Computed values

PBEsol0 run on RbCrS2 [R3m], -1% biaxial strain in the (10-10) plane finished: lowest optical-branch frequency at the BZ center (negative for an imaginary mode) = 92.42 cm^-1
rVV10 run on Sn3GeSe4 [Pm], -0.75% uniaxial strain along [010] finished: lowest optical-branch frequency at the BZ center (negative for an imaginary mode) = 25.39 cm^-1
HSE06 run on HgPb3S3Se [Pmmm, No. 47] finished: lowest optical-branch frequency at the BZ center (negative for an imaginary mode) = -64.28 cm^-1
LDA run on Sb2Sn2TiZr [P4mm, No. 99] finished: lowest optical-branch frequency at the BZ center (negative for an imaginary mode) = 75.45 cm^-1
PBEsol run on Sr6Ca2N4Se [R3m], +0.8% biaxial strain in the (0001) plane finished: lowest optical-branch frequency at the BZ center (negative for an imaginary mode) = 58.48 cm^-1
PET-OMat-S (machine-learned potential) run on chalcopyrite AgGaS2 [I-42d, No. 122], under biaxial strain of +3% in the (110) plane finished: lowest optical-branch frequency at the BZ center (negative for an imaginary mode) = 32.72 cm^-1
r2SCAN run on MgHgS2 [P-4m2], -2% uniaxial strain along [100] finished: lowest optical-branch frequency at the BZ center (negative for an imaginary mode) = 48.77 cm^-1
MACE-MPA-0+D3(BJ) (machine-learned potential) run on C6N6O3 [P63/m, No. 176], under 4 GPa finished: lowest optical-branch frequency at the BZ center (negative for an imaginary mode) = 78.10 cm^-1
PET-OMat-S+D3(BJ) (machine-learned potential) run on ZrMo2O8 [C2/m] finished: lowest optical-branch frequency at the BZ center (negative for an imaginary mode) = 71.43 cm^-1
r2SCAN run on BaIrLa [P3m1, No. 156] finished: lowest optical-branch frequency at the BZ center (negative for an imaginary mode) = 65.97 cm^-1, ρ_ph(300 K) in the ab plane = 31.43 μΩ·cm, c-axis ρ_e-ph at 300 K = 50.66 μΩ·cm, e-ph coupling constant = 0.223, mean free path l_e of conduction electrons at 300 K = 10.34 nm
PET-OMat-S (machine-learned potential) run on CSi [C2/m, No. 12], uniaxially strained by -3.6% along [100] finished: lowest optical-branch frequency at the BZ center (negative for an imaginary mode) = 209.6 cm^-1
PBEsol run on Y3InS6 [R3] finished: lowest optical-branch frequency at the BZ center (negative for an imaginary mode) = 76.54 cm^-1, average high-frequency dielectric constant = 7.085, mean long-wavelength refractive index = 2.662, optical anisotropy Δn (n_e − n_o) = -0.023
rVV10 run on Pt3SSe4Te [P3m1, No. 156], under biaxial strain of +2% in the (0001) plane, other dimensions fixed finished: lowest optical-branch frequency at the BZ center (negative for an imaginary mode) = 24.79 cm^-1
PET-OMat-S (machine-learned potential) run on NiTa3 [P4/mmm, No. 123] finished: lowest optical-branch frequency at the BZ center (negative for an imaginary mode) = 90.08 cm^-1
PBEsol run on CRu3Ti [Pm-3m, No. 221], at the lattice parameters of ZrRu3C finished: lowest optical-branch frequency at the BZ center (negative for an imaginary mode) = 79.20 cm^-1, e-ph coupling constant = 0.258, mean free path l_e of conduction electrons at 300 K = 9.858 nm
PBEsol run on AuTa [Cmme, No. 67] finished: lowest optical-branch frequency at the BZ center (negative for an imaginary mode) = 46.26 cm^-1, e-ph coupling constant = 0.563, mean free path l_e of conduction electrons at 300 K = 6.747 nm
PBEsol run on SrCaAg4S4 [C2/m], on the lattice of BaCaAg4S4 finished: lowest optical-branch frequency at the BZ center (negative for an imaginary mode) = 41.14 cm^-1
SevenNet-l3i5 (machine-learned potential) run on Hf2Nb5 [R-3m] (remark: doubtful: it relaxed to a cell whose proportions differ from the given one's by over 8%) finished: lowest optical-branch frequency at the BZ center (negative for an imaginary mode) = 76.56 cm^-1
PBEsol run on AgCu3Pd2 [P4/mmm, No. 123] finished: lowest optical-branch frequency at the BZ center (negative for an imaginary mode) = 106.4 cm^-1
r2SCAN run on In5As4Sb [R3m], +1.5% uniaxial strain along [11-20] finished: lowest optical-branch frequency at the BZ center (negative for an imaginary mode) = 28.53 cm^-1
HSE06 run on B2GaLa2N2Ni [P-4m2, No. 115] finished: lowest optical-branch frequency at the BZ center (negative for an imaginary mode) = 107.2 cm^-1
r2SCAN run on Cl4I2Rb2Te [I4/m, No. 87], at the lattice parameters of Cs2TeCl4I2 finished: lowest optical-branch frequency at the BZ center (negative for an imaginary mode) = 27.17 cm^-1, average high-frequency dielectric constant = 3.526, mean long-wavelength refractive index = 1.878, optical anisotropy Δn (n_e − n_o) = 0.314
r2SCAN run on Ge3O8Sn [Pmmm, No. 47] finished: lowest optical-branch frequency at the BZ center (negative for an imaginary mode) = 112.2 cm^-1, lattice thermal conductivity (κ_xx + κ_yy + κ_zz)/3 at 300 K = 24.94 W/(m·K), mean κ_lat of the monoisotopic crystal at T = 300 K = 25.88 W/(m·K)
PBEsol run on AgCsH3 [I4/mmm, No. 139] finished: lowest optical-branch frequency at the BZ center (negative for an imaginary mode) = 41.56 cm^-1
r2SCAN run on B2PtRh [I-4m2, No. 119], under 4.5 GPa finished: lowest optical-branch frequency at the BZ center (negative for an imaginary mode) = 120.4 cm^-1
r2SCAN run on MgTe [F-43m, No. 216], uniaxially strained by +2% along [110] finished: lowest optical-branch frequency at the BZ center (negative for an imaginary mode) = 233.9 cm^-1, lattice thermal conductivity (κ_xx + κ_yy + κ_zz)/3 at 300 K = 19.68 W/(m·K), mean κ_lat of the monoisotopic crystal at T = 300 K = 20.99 W/(m·K)
PBEsol run on Cs2O4Te [I4/mmm, No. 139], at the lattice parameters of Rb2TeO4 finished: lowest optical-branch frequency at the BZ center (negative for an imaginary mode) = 92.05 cm^-1, average high-frequency dielectric constant = 4.435, mean long-wavelength refractive index = 2.106, optical anisotropy Δn (n_e − n_o) = -0.095
MACE-MPA-0 (machine-learned potential) run on MgRhZr2 [P4mm, No. 99], under 3 GPa finished: lowest optical-branch frequency at the BZ center (negative for an imaginary mode) = 114.9 cm^-1
HSE06 run on NbPSi [P4/nmm, No. 129], shear strain of +4.5% between the [001] and [110] directions finished: lowest optical-branch frequency at the BZ center (negative for an imaginary mode) = 136.4 cm^-1
vdW-DF-C09 run on BrCl2OTa [C2/m, No. 12] finished: lowest optical-branch frequency at the BZ center (negative for an imaginary mode) = 41.98 cm^-1
HSE06 run on Te [P3121, No. 152] finished: lowest optical-branch frequency at the BZ center (negative for an imaginary mode) = 82.92 cm^-1
PBEsol run on AuHfNbTi [P4mm, No. 99] finished: lowest optical-branch frequency at the BZ center (negative for an imaginary mode) = 101.8 cm^-1, ρ_ph(300 K) in the ab plane = 24.02 μΩ·cm, c-axis ρ_e-ph at 300 K = 34.41 μΩ·cm, e-ph coupling constant = 0.598, mean free path l_e of conduction electrons at 300 K = 3.429 nm